DFT results

B2 VTc(110), VTc-terminated, with VTc beneath
functional: r²SCAN
direction-averaged surface stress (tensile positive): 2.7 N/m

Ti2ON(100) [P4/mmm], terminated by half a layer of TiO, with TiN beneath
functional: r²SCAN
direction-averaged surface stress (tensile positive): 2.0 N/m

tetragonal CsAuI3 perovskite(101) [I4/mmm], terminated by half a layer of Au, with I beneath
functional: r²SCAN+rVV10
direction-averaged surface stress (tensile positive): 0.2 N/m

Sr7Bi3O2(103) [I4/mmm], terminated by half a layer of Bi, with Sr beneath
functional: r²SCAN+rVV10
direction-averaged surface stress (tensile positive): 0.8 N/m

Ag3Sn(111) [Fm-3m], terminated by half a layer of Ag, with Ag and Sn beneath
functional: r²SCAN
direction-averaged surface stress (tensile positive): 0.3 N/m

Co3Ge4(010) [C2/m], Co3Ge4-terminated, with Co3Ge4 beneath
functional: r²SCAN
direction-averaged surface stress (tensile positive): 1.4 N/m

Heusler Co2ZrAl(100), terminated by half a layer of Co, with ZrAl beneath
functional: r²SCAN
direction-averaged surface stress (tensile positive): 2.7 N/m

FeC6H2O4N2·2H2O [P-1], (110) surface, ending in O over 2 H
functional: r²SCAN+rVV10
direction-averaged surface stress (tensile positive): 0.0 N/m

RbAg3Te2(111) [C2/m], Ag-terminated, with Te beneath
functional: r²SCAN+rVV10
direction-averaged surface stress (tensile positive): 0.2 N/m

Ta7Nb2(11-20) [P-3m1], Ta7Nb2-terminated, with Ta7Nb2 beneath
functional: r²SCAN
direction-averaged surface stress (tensile positive): 2.4 N/m

B2 AgF(111), terminated by half a layer of F, with Ag beneath
functional: r²SCAN
direction-averaged surface stress (tensile positive): 1.0 N/m

Y3RuPd2(101) [P4/mmm], YPd-terminated, with YRu beneath
functional: r²SCAN
direction-averaged surface stress (tensile positive): 0.9 N/m

C15 SrRh2(110), terminated by half a layer of Rh, with SrRh beneath
functional: r²SCAN
direction-averaged surface stress (tensile positive): 0.6 N/m

EuZnGe [P63/mmc], (10-12) surface, ending in ZnGe over 2 Eu
functional: r²SCAN
direction-averaged surface stress (tensile positive): 0.5 N/m

Ba2Sr6Ca3(01-12) [R-3m], Ca-terminated, with Sr beneath
functional: r²SCAN
direction-averaged surface stress (tensile positive): 0.0 N/m

monoclinic Gd2MoO6(100), O-terminated, with O and Gd beneath
functional: r²SCAN
direction-averaged surface stress (tensile positive): -0.6 N/m

Na4CdP2(10-14) [R-3m], terminated by Na (out of NaP), with P (out of NaP) and Na beneath
functional: r²SCAN+rVV10
direction-averaged surface stress (tensile positive): 0.4 N/m

WC-type ZrTe(11-20), terminated by half a layer of ZrTe, with ZrTe beneath
functional: r²SCAN
direction-averaged surface stress (tensile positive): -0.6 N/m

Cu2Cr3TaS8(10-11) [R-3m], terminated by half a layer of Cr, with Cu beneath
functional: r²SCAN
direction-averaged surface stress (tensile positive): -0.7 N/m

Y2RuZn(100) [P4/mmm], terminated by half a layer of Y, with RuZn beneath
functional: r²SCAN
direction-averaged surface stress (tensile positive): 0.3 N/m

AgRu(SO4)2(001) [C2/m], terminated by half a layer of Ag, with O beneath
functional: r²SCAN
direction-averaged surface stress (tensile positive): -0.1 N/m

BaGe(010) [Cmcm], Ba-terminated, with Ge beneath
functional: r²SCAN
direction-averaged surface stress (tensile positive): 0.7 N/m

BaIrO3 [C2/c], (001) surface, ending in half a plane of Ir over O
functional: r²SCAN
direction-averaged surface stress (tensile positive): -0.9 N/m

LiHSeO3(001) [P212121], O-terminated, with H beneath
functional: r²SCAN
direction-averaged surface stress (tensile positive): 0.2 N/m